First-principles data

r²SCAN molecular dynamics gives the recoil ejection of H from the surface of aminated m-HfO2(001) (μ-NH2: 3.8 per nm², μ-OH: 3.8 per nm²) (H knocked outward at 0° to the surface normal, starting 1.39 Å below the highest atom, 1 H-O bond to the substrate, 1.06 nm² supercell at 0 K) (remark: not checked against measurements) an outward kinetic energy of escaped hydrogen (estimated, 6.002 eV recoil) of 0.14 eV and an outward kinetic energy of escaped hydrogen (estimated, 7.621 eV recoil) of 2.00 eV.
r²SCAN molecular dynamics gives the recoil ejection of H from the surface of HBr/Si(100) at a coverage of 6.8 HBr per nm² (starting from the clean p(2×2) buckled-dimer surface) (H knocked outward at 0° to the surface normal, starting 1.61 Å below the highest atom, 1 H-Si bond to the substrate, 1.18 nm² supercell at 0 K) (remark: not checked against measurements) an outward kinetic energy of escaped hydrogen (estimated, 4.032 eV recoil) of 0.21 eV, an outward kinetic energy of escaped hydrogen (estimated, 4.202 eV recoil) of 0.42 eV, an outward kinetic energy of escaped hydrogen (estimated, 4.564 eV recoil) of 0.82 eV and an outward kinetic energy of escaped hydrogen (estimated, 5.383 eV recoil) of 1.67 eV.